Simulation summary

formula & space group & method & bulk modulus [GPa] \\
\hline
NaBaPdH₃ (sodium barium palladium hydride) & P6₃/mmc & r²SCAN & 38 \\
Y₄ScZn₅ intermetallic & P4/mmm & r²SCAN & 68 \\